Calculated properties

Crystal  Space group  measured  Functional  Cohesive energy by diffusion Monte Carlo [eV per atom]
c-BP  -  cohesive energy = 984 kJ/mol (heats of formation)  diffusion Monte Carlo on cohesion (with LDA's fixed nodes)  5.19
hydroxylborite (Mg3(BO3)(OH)3)  -  -  diffusion Monte Carlo on cohesion (with LDA's fixed nodes)  4.94
ClO2F  Cm  -  diffusion Monte Carlo on cohesion (with LDA's fixed nodes)  1.91
cubic CsK2Sb  -  -  diffusion Monte Carlo on cohesion (with LDA's fixed nodes)  1.84
CsK2P  Fm-3m  -  diffusion Monte Carlo on cohesion (with LDA's fixed nodes)  1.80
anti-K2NiF4-type Sr4Sb2O  -  -  diffusion Monte Carlo on cohesion (with LDA's fixed nodes)  3.89
tetragonal LiBO2  -  -  diffusion Monte Carlo on cohesion (with LDA's fixed nodes)  5.92
monoclinic ZrO2  P21/c  cohesive energy = 7.59 eV per atom (atomization enthalpy at 298 K, from measured heats, thermochemical cycle)  diffusion Monte Carlo on cohesion (with LDA's fixed nodes)  7.69
SrBrCl  Pnma  -  diffusion Monte Carlo on cohesion (with LDA's fixed nodes)  4.04
NaSc(CO3)2  R-3  -  diffusion Monte Carlo on cohesion (with LDA's fixed nodes)  5.95
antifluorite Ca2Si  -  -  diffusion Monte Carlo on cohesion (with LDA's fixed nodes)  3.25
BaZrO3  Imma  -  diffusion Monte Carlo on cohesion (with LDA's fixed nodes)  6.90
SbTeI  P3m1  -  diffusion Monte Carlo on cohesion (with LDA's fixed nodes)  2.31
AlPNCl5  P-1  -  diffusion Monte Carlo on cohesion (with LDA's fixed nodes)  3.52